Computed values

Ba2CuSb2 [C2/m] | r2SCAN+rVV10 | electrons per atom (filled shells, Sb 5p) 4.5 | band centre from the Fermi level (filled shells, Sb 5p) -2.38 eV
Ir19Ca5P12 [P-62m] | r²SCAN | electrons per atom (filled shells, Ir 5d) 8.0 | band centre from the Fermi level (filled shells, Ir 5d) -3.99 eV | electrons per atom (filled shells, P 3p) 3.6 | band centre from the Fermi level (filled shells, P 3p) -6.27 eV
Na2BSO4F3 [P-1] | r²SCAN | electrons per atom (filled shells, F 2p) 5.6 | band centre from the valence band top (filled shells, F 2p) -3.91 eV
CaCo2Zn9 [I41/amd] | r²SCAN | electrons per atom (filled shells, Co 3d) 8.1 | band centre from the Fermi level (filled shells, Co 3d) -1.99 eV | electrons per atom (filled shells, Zn 3d) 10 | band centre from the Fermi level (filled shells, Zn 3d) -7.57 eV
Bi4Ba2Sb [I4/mmm] | r2SCAN+rVV10 | electrons per atom (filled shells, Ba 5p) 6.0 | band centre from the Fermi level (filled shells, Ba 5p) -13.63 eV | electrons per atom (filled shells, Bi 6s) 1.9 | band centre from the Fermi level (filled shells, Bi 6s) -10.52 eV | electrons per atom (filled shells, Bi 6p) 3.6 | band centre from the Fermi level (filled shells, Bi 6p) -2.06 eV
Ga4RhLa [Pmma] | r²SCAN | electrons per atom (filled shells, Ga 4s) 1.1 | band centre from the Fermi level (filled shells, Ga 4s) -6.78 eV | electrons per atom (filled shells, Ga 4p) 2.0 | band centre from the Fermi level (filled shells, Ga 4p) -3.67 eV
Au2PuBr6 [C2/c] | r2SCAN+rVV10 | electrons per atom (filled shells, Au 5d) 9.7 | band centre from the Fermi level (filled shells, Au 5d) -2.36 eV | electrons per atom (filled shells, Pu 6d) 2.2 | electrons per atom (filled shells, Pu 5f) 5.0 | band centre from the Fermi level (filled shells, Pu 5f) -1.89 eV | electrons per atom (filled shells, Br 4p) 5.2
PtMg3Gd3Ge2 [P-62m] | r²SCAN | electrons per atom (filled shells, Ge 4s) 1.4 | band centre from the Fermi level (filled shells, Ge 4s) -8.44 eV | electrons per atom (filled shells, Ge 4p) 3.5 | band centre from the Fermi level (filled shells, Ge 4p) -2.11 eV
CoAs2F12 [P-1] | r2SCAN+U+rVV10 | electrons per atom (filled shells, Co 3d) 7.1 | band centre from the valence band top (filled shells, Co 3d) -1.98 eV | electrons per atom (filled shells, As 4s) 0.6 | band centre from the valence band top (filled shells, As 4s) -10.03 eV | electrons per atom (filled shells, As 4p) 0.9 | band centre from the valence band top (filled shells, As 4p) -6.16 eV
Ga2InCa8 [Immm] | r²SCAN | electrons per atom (filled shells, Ga 4p) 3.8 | band centre from the Fermi level (filled shells, Ga 4p) -1.22 eV
InSe3 [P1] | r2SCAN+rVV10 | electrons per atom (filled shells, In 5s) 1.1 | band centre from the valence band top (filled shells, In 5s) -5.91 eV | electrons per atom (filled shells, In 5p) 1.5 | electrons per atom (filled shells, Se 4p) 4.3 | band centre from the valence band top (filled shells, Se 4p) -2.67 eV
Au5RuLa6 [Immm] | r²SCAN | electrons per atom (filled shells, Au 5d) 9.6 | band centre from the Fermi level (filled shells, Au 5d) -4.87 eV
NiLaSb [P63/mmc] | r²SCAN | electrons per atom (filled shells, Sb 5s) 1.5 | band centre from the Fermi level (filled shells, Sb 5s) -9.78 eV | electrons per atom (filled shells, Sb 5p) 3.7 | band centre from the Fermi level (filled shells, Sb 5p) -3.08 eV
C4H4CuN3O3 [Pnma] | r2SCAN+rVV10 | electrons per atom (filled shells, Cu 3d) 9.6 | band centre from the valence band top (filled shells, Cu 3d) -1.03 eV | electrons per atom (filled shells, C 2p) 2.4 | band centre from the valence band top (filled shells, C 2p) -6.31 eV | electrons per atom (filled shells, O 2p) 4.5 | band centre from the valence band top (filled shells, O 2p) -4.76 eV
La4CoAl [F-43m] | r²SCAN | electrons per atom (filled shells, La 5d) 2.3 | band centre from the Fermi level (filled shells, La 5d) -1.41 eV | electrons per atom (filled shells, La 4f) 0.2 | band centre from the Fermi level (filled shells, La 4f) -1.09 eV | electrons per atom (filled shells, Co 3d) 7.9 | band centre from the Fermi level (filled shells, Co 3d) -1.57 eV
C16H16N2O2 [P-1] | r2SCAN+rVV10 | electrons per atom (filled shells, C 2p) 2.8 | band centre from the valence band top (filled shells, C 2p) -5.35 eV | electrons per atom (filled shells, H 1s) 0.7 | band centre from the valence band top (filled shells, H 1s) -6.04 eV | electrons per atom (filled shells, O 2p) 4.1 | band centre from the valence band top (filled shells, O 2p) -5.06 eV
NiZn4 [I4/m] | r²SCAN | electrons per atom (filled shells, Ni 3d) 9.1 | band centre from the Fermi level (filled shells, Ni 3d) -1.89 eV | electrons per atom (filled shells, Zn 3d) 10 | band centre from the Fermi level (filled shells, Zn 3d) -7.94 eV
TlAgTe [Pnma] | r2SCAN+rVV10 | electrons per atom (filled shells, Tl 6s) 1.9 | band centre from the valence band top (filled shells, Tl 6s) -5.25 eV | electrons per atom (filled shells, Tl 6p) 1.2 | electrons per atom (filled shells, Ag 4d) 9.9 | band centre from the valence band top (filled shells, Ag 4d) -4.21 eV | electrons per atom (filled shells, Te 5s) 1.8
Sn2Ag4Y3Si2 [Immm] | r²SCAN | electrons per atom (filled shells, Y 4d) 2.1 | band centre from the Fermi level (filled shells, Y 4d) -2.40 eV | electrons per atom (filled shells, Ag 4d) 9.7 | band centre from the Fermi level (filled shells, Ag 4d) -5.56 eV | electrons per atom (filled shells, Sn 5s) 1.4 | band centre from the Fermi level (filled shells, Sn 5s) -7.90 eV
AlGa2InS6 [C2/c] | r²SCAN | electrons per atom (filled shells, In 5s) 0.9 | band centre from the valence band top (filled shells, In 5s) -6.36 eV | electrons per atom (filled shells, In 5p) 1.5 | electrons per atom (filled shells, Ga 4s) 0.9 | band centre from the valence band top (filled shells, Ga 4s) -7.88 eV | electrons per atom (filled shells, Ga 4p) 1.7
CsMgInF6 [Imma] | r²SCAN | electrons per atom (filled shells, Cs 5p) 6.0 | band centre from the valence band top (filled shells, Cs 5p) -4.82 eV | electrons per atom (filled shells, In 5s) 0.4 | band centre from the valence band top (filled shells, In 5s) -4.55 eV | electrons per atom (filled shells, In 5p) 0.5 | band centre from the valence band top (filled shells, In 5p) -2.90 eV
NbEuSr2O6 [P21/c] | r²SCAN | electrons per atom (filled shells, O 2p) 5.0 | band centre from the valence band top (filled shells, O 2p) -2.29 eV
Bi2Ti2CaO [P4/mmm] | r²SCAN | electrons per atom (filled shells, Ti 3d) 2.7 | band centre from the Fermi level (filled shells, Ti 3d) -2.24 eV | electrons per atom (filled shells, Bi 6s) 1.8 | band centre from the Fermi level (filled shells, Bi 6s) -11.16 eV | electrons per atom (filled shells, Bi 6p) 4.1 | band centre from the Fermi level (filled shells, Bi 6p) -2.65 eV
ZnIrCoGe [F-43m] | r²SCAN | electrons per atom (filled shells, Ge 4s) 1.4 | band centre from the Fermi level (filled shells, Ge 4s) -10.29 eV | electrons per atom (filled shells, Ge 4p) 3.2 | band centre from the Fermi level (filled shells, Ge 4p) -5.11 eV